First-principles data

According to r2SCAN+rVV10, ZnBe₂Te₃ (space group Cc) has a modulus of rigidity of 36 GPa and a Young's modulus of elasticity of 89 GPa. At the DFT (r2SCAN) level, Sc₃TiTa₄C₈ (space group R-3m) shows a modulus of rigidity of 203 GPa. According to r2SCAN+rVV10, Zr₃Ti₂ZnSb₃ (space group P6₃/mcm) has a modulus of rigidity of 81 GPa and a Young's modulus of elasticity of 200 GPa. At the DFT (r2SCAN) level, InSnO₂ (space group R-3m) shows a modulus of rigidity of 47 GPa and a Young's modulus of elasticity of 125 GPa. According to DFT (r2SCAN), YF3 (space group P-3c1) has a modulus of rigidity of 59 GPa and a Young's modulus of elasticity of 154 GPa. According to r2SCAN+rVV10, RuMo₂Te₄ (space group P-1) has a modulus of rigidity of 27 GPa and a Young's modulus of elasticity of 67 GPa. At the DFT-PBEsol level, Ti₂Ge₂N (space group P6₃/mmc) shows a modulus of rigidity of 75 GPa and a Young's modulus of elasticity of 194 GPa. At the DFT (r2SCAN) level, CsRu2Sb2 (space group I4/mmm) shows a modulus of rigidity of 17 GPa and a Young's modulus of elasticity of 44 GPa. At the r2SCAN+rVV10 level, KNbO₂ (space group P2₁/m) shows a modulus of rigidity of 75 GPa and a Young's modulus of elasticity of 190 GPa. At the DFT-PBEsol level, Sc₃AsSe (space group P4/nmm) shows a modulus of rigidity of 54 GPa and a Young's modulus of elasticity of 135 GPa. At the DFT (r2SCAN) level, SrAu₄Zn₂ (space group I4/mmm) shows a modulus of rigidity of 21 GPa and a Young's modulus of elasticity of 59 GPa. According to DFT (r2SCAN), CrB-type ThRh has a modulus of rigidity of 23 GPa and a Young's modulus of elasticity of 64 GPa. At the DFT (r2SCAN) level, Ba5Ta6O18 (space group P4/mmm) shows a modulus of rigidity of 110 GPa and a Young's modulus of elasticity of 279 GPa. At the DFT (r2SCAN) level, PbO₂ (lead(IV) oxide) (space group Fm-3m) shows a modulus of rigidity of 31.6 GPa and a Young's modulus of elasticity of 89.1 GPa. According to DFT (r2SCAN), Sr₂CoScPO₃ (space group P4/nmm) has a modulus of rigidity of 59 GPa and a Young's modulus of elasticity of 149 GPa. According to DFT (r2SCAN), Ni₃Al₂Si (space group P-3m1) has a modulus of rigidity of 78 GPa and a Young's modulus of elasticity of 207 GPa. At the r2SCAN+rVV10 level, Na₄SnS₄ (sodium orthothiostannate) (space group P-42₁c) shows a modulus of rigidity of 12 GPa and a Young's modulus of elasticity of 32 GPa. According to DFT (r2SCAN), Ta₃B₂C₂ (space group P-6m2) has a modulus of rigidity of 179 GPa and a Young's modulus of elasticity of 454 GPa. At the DFT (r2SCAN) level, sulvanite-type copper tantalum telluride shows a modulus of rigidity of 23 GPa and a Young's modulus of elasticity of 56 GPa. At the DFT (LDA) level, Ti₂BC (space group C2/m) shows a modulus of rigidity of 168 GPa and a Young's modulus of elasticity of 402 GPa. At the DFT (r2SCAN) level, ZrTi₂N₃ (space group P3₁12) shows a modulus of rigidity of 173 GPa and a Young's modulus of elasticity of 429 GPa. At the r2SCAN+rVV10 level, PdAuBi₃ (space group Pm) shows a modulus of rigidity of 14 GPa and a Young's modulus of elasticity of 38 GPa. At the DFT (r2SCAN) level, ordered Cu₂TeBr₀.₅Cl₀.₅ (space group I-42m) shows a modulus of rigidity of 14 GPa and a Young's modulus of elasticity of 40 GPa. At the DFT (r2SCAN) level, Mg₃Pd₂Te (space group I4/mmm) shows a modulus of rigidity of 16 GPa and a Young's modulus of elasticity of 39 GPa. At the DFT (r2SCAN) level, NaCrTiO4 (space group Pnma) shows a modulus of rigidity of 94 GPa and a Young's modulus of elasticity of 235 GPa. According to DFT (r2SCAN), SiB₁₂C₂ (space group Cm) has a modulus of rigidity of 183 GPa and a Young's modulus of elasticity of 431 GPa. At the DFT (r2SCAN) level, InAl3N4 (space group Cm) shows a modulus of rigidity of 103 GPa and a Young's modulus of elasticity of 261 GPa. According to DFT (r2SCAN), TiTa4N5 (space group R-3m) has a modulus of rigidity of 245 GPa and a Young's modulus of elasticity of 596 GPa. According to r2SCAN+rVV10, Al₃AsP₂ (space group Cmc2₁) has a modulus of rigidity of 47 GPa and a Young's modulus of elasticity of 120 GPa. According to DFT (r2SCAN), Y2PdSe (space group Cmcm) has a modulus of rigidity of 35 GPa and a Young's modulus of elasticity of 92 GPa. At the DFT (r2SCAN) level, Zn₃(AsO₄)₂ (zinc orthoarsenate) (space group R3) shows a modulus of rigidity of 22 GPa and a Young's modulus of elasticity of 58 GPa. At the DFT (r2SCAN) level, ordered Ba₀.₅Ca₀.₅Pd₂Si₂ (space group P4/mmm) shows a modulus of rigidity of 34 GPa and a Young's modulus of elasticity of 86 GPa.